Relaxed structures from a DFT study of an S vacancy near the interface of amorphous SiO2 on monolayer MoS2

They can include metastable forms and reference structures, such as a clean host or a free molecule. Learned potentials proposed many of the starting structures, and made any amorphous part.

A reaction's end (H9Mo16O86S31Si41, charge +1), relaxed in r2SCAN+rVV10:
183
Lattice="12.6898 0 0 0 10.9897 0 0 0 22.2049" pbc="T T T"
H 8.891 2.852 0.262
S 4.06 0.01 1.508
S 10.491 0.062 1.529
S 5.641 2.764 1.503
S 4.052 5.486 1.545
S 7.254 5.502 1.528
S 10.479 5.46 1.54
S 5.656 8.242 1.511
S 8.865 8.267 1.509
S 12.018 8.267 1.54
S 7.25 10.983 1.493
S 0.871 0.073 1.553
S 2.403 2.764 1.553
S 8.92 2.758 1.615
S 0.873 5.445 1.56
S 2.49 8.244 1.555
Mo 7.227 1.821 3.048
Mo 4.064 1.843 3.065
Mo 10.535 1.848 3.128
Mo 0.874 1.856 3.146
Mo 12.011 4.542 3.135
Mo 2.463 4.57 3.117
Mo 5.666 4.579 3.081
Mo 8.867 4.616 3.084
Mo 0.896 7.328 3.096
Mo 4.082 7.327 3.087
Mo 7.264 7.345 3.057
Mo 10.439 7.337 3.077
Mo 2.488 10.098 3.087
Mo 5.662 10.083 3.058
Mo 8.85 10.101 3.06
Mo 12.017 10.108 3.103
S 4.085 0.021 4.62
S 7.249 0.009 4.613
S 10.413 0.022 4.645
S 5.665 2.74 4.625
S 8.856 2.734 4.604
S 4.083 5.495 4.647
S 7.261 5.518 4.629
S 2.494 8.256 4.644
S 5.683 8.255 4.618
S 8.841 8.265 4.618
S 12.008 8.256 4.648
S 0.921 0.029 4.68
S 2.491 2.73 4.673
S 12.03 2.765 4.696
S 0.876 5.501 4.678
S 10.444 5.513 4.66
O 11.082 1.402 7.14
H 4.541 8.562 7.234
O 4.545 9.515 7.356
H 10.729 0.603 7.548
O 10.951 4 7.676
H 11.981 6.909 7.701
H 10.175 8.34 7.699
O 9.625 9.142 7.703
O 11.056 6.688 7.847
O 0.6 2.753 7.923
O 7.138 9.862 7.982
Si 11.659 2.598 8.067
Si 5.6 10.092 8.45
O 5.232 0.661 8.637
Si 10.809 5.286 8.667
Si 8.362 9.086 8.72
O 3.065 2.152 8.849
O 7.961 7.565 9.094
Si 1.516 2.34 9.216
O 9.294 5.323 9.21
O 5.485 3.122 9.432
Si 4.529 1.831 9.492
O 6.58 5.408 9.482
O 11.358 2.267 9.639
O 0.88 0.921 9.756
O 11.971 5.134 9.776
Si 7.996 6.12 9.79
O 5.493 9.308 9.853
O 8.697 9.829 10.11
Si 5.509 4.495 10.281
O 4.018 5.106 10.254
O 1.284 3.463 10.379
O 1.621 6.059 10.443
O 11.151 10.758 10.393
Si 12.103 1.075 10.463
Si 0.558 4.87 10.728
O 3.684 7.627 10.668
Si 3.115 6.182 11.041
Si 9.655 10.701 11.04
O 9.072 1.233 11.126
O 4.383 1.517 11.071
Si 4.499 8.936 11.059
O 3.422 10.118 11.293
O 8.093 6.08 11.405
O 5.846 4.355 11.867
O 12.397 1.469 12.005
O 10.536 5.968 11.999
Si 3.712 0.493 12.124
O 9.104 3.662 12.179
O 0.159 4.988 12.308
O 6.945 2.128 12.416
Si 8.569 2.141 12.374
Si 9.116 5.284 12.366
O 5.423 8.738 12.378
O 0.704 10.075 12.505
O 9.697 10.088 12.545
O 2.332 1.144 12.643
O 3.106 5.962 12.654
O 12.5 7.606 12.753
Si 0.807 0.666 12.884
Si 11.856 6.132 12.918
Si 6.029 3.292 13.066
O 4.739 0.085 13.313
Si 0.665 8.772 13.46
Si 5.752 9.823 13.546
O 7.274 10.331 13.516
O 9.039 1.334 13.72
O 4.621 2.784 13.697
O 2.189 8.231 13.679
Si 8.825 10.701 13.784
O 8.835 5.596 13.915
Si 2.748 6.745 14.028
O 6.846 3.896 14.341
O 0.431 0.878 14.432
O 11.373 6 14.463
O 1.558 6.02 14.887
O 4.105 6.839 14.922
O 0.036 9.278 14.882
O 5.506 9.111 14.965
Si 9.865 6.041 15.074
Si 4.018 2.852 15.207
O 2.772 3.847 15.208
O 9.326 10.085 15.175
O 9.283 7.472 15.546
Si 0.246 10.734 15.574
O 3.524 1.403 15.717
Si 6.72 3.675 15.943
Si 4.783 7.973 15.851
Si 1.758 4.829 15.974
O 5.143 3.434 16.233
O 9.879 4.992 16.304
Si 9.213 8.909 16.271
O 7.545 2.352 16.426
O 11.718 0.223 16.48
O 0.463 3.954 16.456
O 1.593 10.713 16.463
O 3.631 8.702 16.727
O 7.323 4.915 16.807
O 5.894 7.407 16.91
Si 2.638 0.853 16.952
O 7.831 9.15 17.112
O 10.492 8.926 17.244
O 2.399 5.457 17.334
Si 8.805 4.916 17.511
O 9.571 1.127 17.584
O 1.856 2.067 17.674
Si 11.129 0.841 17.84
Si 8.326 2.106 17.836
Si 0.574 3.06 17.832
O 3.61 0.104 18.003
Si 6.638 8.422 17.957
Si 3.826 9.492 18.13
O 11.94 2.206 18.189
O 8.913 3.538 18.355
O 9.125 6.162 18.466
O 5.415 9.349 18.542
O 12.636 8.52 18.731
Si 11.121 9.1 18.718
H 6.737 0.827 18.791
Si 2.071 5.263 18.925
O 7.334 1.553 18.991
O 0.929 4.094 19.031
O 11.225 10.704 19.019
O 2.698 8.904 19.13
O 7.371 7.829 19.276
H 3.971 4.188 19.374
O 1.51 6.613 19.586
Si 8.852 7.244 19.634
Si 1.293 8.212 19.592
O 3.419 4.883 19.741
O 10.077 8.318 19.706
O 8.793 6.555 21.1
O 0.942 8.771 21.072
H 7.95 6.163 21.347
H 1.68 8.817 21.689

A reaction's end (H9Mo16O86S31Si41, charge +1), relaxed in HSE06+D3(BJ):
183
Lattice="12.6898 0 0 0 10.9897 0 0 0 22.2049" pbc="T T T"
S 4.058 0.056 1.538
S 7.234 0.054 1.532
S 5.652 2.805 1.545
S 5.65 8.286 1.544
S 8.836 8.301 1.536
S 0.865 0.106 1.565
S 10.438 0.099 1.554
S 2.423 2.812 1.566
S 8.879 2.801 1.561
S 0.871 5.519 1.57
S 4.046 5.534 1.57
S 7.252 5.523 1.567
S 10.439 5.511 1.562
S 2.483 8.297 1.579
S 11.992 8.322 1.557
H 11.999 2.805 2.126
Mo 0.862 1.909 3.118
Mo 4.054 1.887 3.074
Mo 7.25 1.882 3.075
Mo 10.443 1.903 3.114
Mo 2.447 4.62 3.114
Mo 5.65 4.621 3.095
Mo 8.861 4.612 3.103
Mo 11.996 4.61 3.114
Mo 0.88 7.382 3.089
Mo 4.068 7.374 3.095
Mo 7.252 7.379 3.071
Mo 10.414 7.38 3.078
Mo 5.649 10.129 3.076
Mo 8.828 10.134 3.067
Mo 2.471 10.15 3.088
Mo 11.995 10.165 3.101
S 0.899 0.088 4.648
S 4.066 0.067 4.612
S 7.239 0.052 4.61
S 10.383 0.07 4.621
S 2.465 2.775 4.645
S 5.653 2.784 4.619
S 8.842 2.772 4.641
S 4.062 5.54 4.635
S 7.252 5.547 4.62
S 0.857 5.555 4.649
S 10.435 5.554 4.637
S 2.474 8.307 4.623
S 5.67 8.293 4.608
S 8.825 8.301 4.608
S 11.988 8.31 4.623
S 11.996 2.817 4.657
O 11.112 1.425 7.106
H 4.543 8.602 7.163
O 4.539 9.547 7.313
H 10.722 0.645 7.507
O 10.963 4.011 7.678
H 10.149 8.284 7.698
O 9.591 9.078 7.681
H 12.017 6.938 7.769
O 0.612 2.764 7.909
O 11.093 6.694 7.854
O 7.124 9.84 7.968
Si 11.674 2.609 8.052
Si 5.588 10.094 8.423
O 5.237 0.663 8.628
Si 10.826 5.295 8.667
Si 8.344 9.067 8.711
O 3.068 2.148 8.846
O 7.936 7.562 9.133
Si 1.518 2.337 9.201
O 9.31 5.344 9.196
O 5.481 3.112 9.445
Si 4.528 1.822 9.49
O 6.606 5.373 9.496
O 11.367 2.254 9.614
O 0.88 0.916 9.722
O 11.983 5.137 9.776
Si 8.007 6.108 9.803
O 5.452 9.295 9.808
O 8.702 9.846 10.071
Si 5.521 4.481 10.295
O 4.042 5.11 10.261
Si 12.11 1.065 10.44
O 1.28 3.453 10.366
O 1.641 6.039 10.435
O 11.148 10.759 10.382
Si 0.569 4.864 10.723
O 3.686 7.617 10.688
Si 3.126 6.17 11.049
Si 4.503 8.93 11.044
Si 9.651 10.702 11.021
O 9.072 1.232 11.12
O 4.376 1.49 11.061
O 3.422 10.1 11.296
O 8.113 6.051 11.413
O 5.845 4.338 11.879
O 12.418 1.447 11.979
O 10.549 5.954 12.004
Si 3.714 0.473 12.12
O 9.134 3.647 12.193
O 0.171 4.986 12.298
O 5.463 8.753 12.335
O 6.97 2.137 12.438
Si 8.588 2.133 12.378
Si 9.137 5.266 12.378
O 0.717 10.054 12.508
O 9.68 10.071 12.515
O 2.337 1.119 12.644
O 3.102 5.943 12.656
O 12.494 7.599 12.759
Si 0.812 0.645 12.873
Si 11.867 6.121 12.917
Si 6.048 3.292 13.087
O 4.743 0.069 13.304
Si 0.668 8.756 13.465
Si 5.764 9.817 13.526
O 7.279 10.336 13.521
O 9.066 1.312 13.709
O 4.652 2.772 13.727
O 2.179 8.195 13.69
Si 8.834 10.684 13.77
O 8.862 5.58 13.925
Si 2.751 6.717 14.033
O 0.415 0.867 14.41
O 6.858 3.911 14.353
O 11.393 5.978 14.46
O 1.583 5.982 14.905
O 4.114 6.822 14.909
O 5.511 9.082 14.927
O 0.048 9.273 14.881
Si 9.892 6.029 15.08
Si 4.06 2.841 15.238
O 2.811 3.826 15.243
O 9.342 10.061 15.15
O 9.318 7.463 15.54
Si 0.264 10.731 15.562
O 3.579 1.395 15.757
Si 4.798 7.956 15.828
Si 6.755 3.674 15.952
Si 1.787 4.802 15.998
O 5.185 3.428 16.255
O 9.909 4.998 16.32
Si 9.229 8.898 16.258
O 7.586 2.352 16.412
O 1.627 10.713 16.417
O 11.755 0.213 16.489
O 0.5 3.921 16.477
O 3.653 8.684 16.706
O 7.36 4.906 16.821
O 5.91 7.392 16.88
Si 2.665 0.828 16.959
O 7.839 9.131 17.083
O 10.495 8.924 17.245
O 2.414 5.436 17.358
Si 8.839 4.897 17.526
O 9.6 1.113 17.574
O 1.875 2.027 17.692
Si 11.152 0.826 17.844
Si 8.355 2.09 17.823
Si 0.604 3.027 17.85
Si 6.654 8.399 17.931
O 3.609 0.057 18.015
Si 3.837 9.448 18.12
O 11.967 2.183 18.201
O 8.946 3.513 18.347
O 9.152 6.118 18.509
O 5.425 9.309 18.527
H 6.752 0.811 18.748
O 12.638 8.504 18.741
Si 11.126 9.089 18.717
Si 2.081 5.243 18.943
O 7.35 1.529 18.957
O 0.964 4.055 19.05
O 11.24 10.689 19.018
O 2.708 8.842 19.104
O 7.393 7.805 19.241
H 4.008 4.224 19.405
O 1.487 6.582 19.593
Si 8.866 7.231 19.64
Si 1.297 8.182 19.588
O 10.081 8.312 19.701
O 3.428 4.893 19.769
O 8.801 6.595 21.124
O 0.982 8.75 21.071
H 8.058 6.022 21.317
H 1.723 8.755 21.68

A reaction's end (H9Mo16O86S31Si41, charge +1), relaxed in HSE06+D3(BJ):
183
Lattice="12.6898 0 0 0 10.9897 0 0 0 22.2049" pbc="T T T"
S 0.701 0.534 1.44
S 3.893 0.475 1.394
S 7.084 0.479 1.378
S 10.312 0.537 1.421
S 2.244 3.228 1.432
S 5.492 3.214 1.391
S 8.755 3.22 1.418
S 0.713 5.911 1.445
S 3.879 5.948 1.421
S 7.097 5.947 1.415
S 10.312 5.915 1.442
S 5.493 8.705 1.394
S 8.699 8.721 1.388
S 11.849 8.74 1.436
S 2.322 8.714 1.456
Mo 3.9 2.302 2.932
Mo 7.099 2.303 2.923
Mo 5.49 5.037 2.932
Mo 3.916 7.784 2.947
Mo 7.104 7.802 2.918
Mo 5.496 10.551 2.921
Mo 8.674 10.558 2.914
Mo 0.701 2.326 3.002
Mo 10.307 2.332 2.99
Mo 2.299 5.034 2.979
Mo 8.703 5.03 2.957
Mo 11.858 4.993 3
Mo 0.726 7.791 2.968
Mo 10.269 7.806 2.951
Mo 2.321 10.567 2.956
Mo 11.846 10.579 2.978
S 5.522 8.71 4.442
S 0.754 0.499 4.521
S 3.921 0.483 4.47
S 7.086 0.473 4.454
S 10.219 0.49 4.48
S 2.317 3.189 4.513
S 5.502 3.207 4.463
S 8.686 3.194 4.496
S 11.847 3.218 4.533
S 0.711 5.958 4.524
S 3.918 5.954 4.488
S 7.09 5.966 4.46
S 10.282 5.963 4.498
S 2.33 8.719 4.489
S 8.669 8.73 4.462
S 11.837 8.724 4.5
H 4.708 9.002 6.651
O 11.38 1.315 7.037
O 4.584 9.784 7.19
H 10.692 0.692 7.271
O 11.037 3.879 7.737
H 10.188 8.153 7.737
O 9.599 8.921 7.69
H 12.085 6.748 7.781
O 0.729 2.676 7.994
O 11.167 6.555 7.975
O 7.132 9.674 8.009
Si 11.792 2.487 8.064
Si 5.598 9.991 8.427
Si 10.889 5.14 8.749
Si 8.372 8.925 8.738
O 5.38 0.519 8.918
O 3.152 1.975 8.966
O 8.002 7.43 9.215
Si 1.596 2.177 9.283
O 9.372 5.2 9.281
O 5.519 3.024 9.546
Si 4.604 1.714 9.649
O 11.419 2.062 9.6
O 6.673 5.251 9.581
O 5.284 8.971 9.633
O 0.939 0.745 9.75
O 12.012 4.921 9.883
Si 8.075 5.979 9.876
O 8.718 9.74 10.084
O 4.124 5.08 10.347
Si 12.158 0.884 10.441
Si 5.574 4.393 10.388
O 11.189 10.583 10.41
O 1.335 3.254 10.483
O 1.661 5.842 10.518
Si 0.605 4.66 10.818
O 3.547 7.549 10.925
Si 4.486 8.822 11.009
Si 9.689 10.56 11.038
O 9.129 1.097 11.162
O 4.43 1.485 11.241
Si 3.125 6.037 11.156
O 3.512 10.082 11.262
O 8.173 5.922 11.492
O 12.454 1.255 11.992
O 5.885 4.225 11.978
O 10.604 5.821 12.083
Si 3.762 0.382 12.204
O 9.2 3.505 12.241
O 5.565 8.71 12.22
Si 8.647 1.995 12.419
O 0.205 4.795 12.398
Si 9.195 5.121 12.437
O 7.028 2.01 12.493
O 9.707 9.919 12.534
O 0.801 9.879 12.568
O 2.366 0.976 12.738
O 3.093 5.725 12.753
O 12.579 7.423 12.818
Si 0.843 0.479 12.911
Si 11.925 5.96 12.99
Si 6.097 3.15 13.156
O 4.756 10.887 13.392
Si 0.74 8.585 13.527
Si 5.817 9.666 13.503
O 7.316 10.223 13.563
O 9.127 1.167 13.749
O 4.713 2.621 13.82
O 2.24 8.015 13.793
Si 8.879 10.543 13.788
O 8.917 5.402 13.994
Si 2.777 6.52 14.121
O 0.408 0.7 14.443
O 6.915 3.748 14.434
O 11.443 5.852 14.537
O 5.597 8.817 14.849
O 0.092 9.104 14.933
O 1.613 5.813 15.022
O 4.155 6.598 14.98
Si 9.939 5.874 15.139
O 9.384 9.899 15.169
Si 4.118 2.685 15.326
O 2.868 3.668 15.35
O 9.325 7.292 15.608
Si 0.301 10.567 15.597
O 3.636 1.238 15.841
Si 4.866 7.771 15.818
Si 6.813 3.49 16.024
Si 1.832 4.63 16.105
O 5.249 3.254 16.348
Si 9.25 8.749 16.276
O 9.981 4.85 16.391
O 1.669 10.562 16.447
O 11.797 0.023 16.548
O 7.648 2.163 16.475
O 0.544 3.74 16.57
O 3.753 8.564 16.682
O 7.432 4.712 16.909
O 5.972 7.224 16.896
Si 2.706 0.66 17.021
O 7.868 8.995 17.119
O 10.49 8.753 17.296
O 2.45 5.251 17.475
Si 8.916 4.673 17.581
O 9.641 0.88 17.66
O 1.915 1.842 17.78
Si 11.206 0.632 17.906
Si 8.409 1.879 17.885
Si 0.643 2.841 17.937
Si 6.685 8.245 17.942
Si 3.882 9.264 18.131
O 3.641 10.861 18.075
O 12.001 1.995 18.268
O 9.046 3.292 18.393
O 9.233 5.86 18.633
O 0.006 8.26 18.65
O 5.464 9.117 18.578
Si 11.218 8.899 18.717
H 6.703 0.723 18.793
O 7.394 1.345 19.02
O 0.989 3.859 19.148
Si 2.106 5.049 19.058
O 2.754 8.6 19.072
O 11.33 10.479 19.07
O 7.464 7.632 19.252
Si 8.94 7.101 19.566
Si 1.329 7.992 19.573
H 3.939 3.928 19.663
O 1.503 6.395 19.689
O 10.186 8.092 19.739
O 3.438 4.706 19.907
O 0.915 8.677 20.966
O 8.763 6.462 21.158
H 7.915 6.331 21.652
H 1.578 8.754 21.66
H 9.513 6.306 21.804
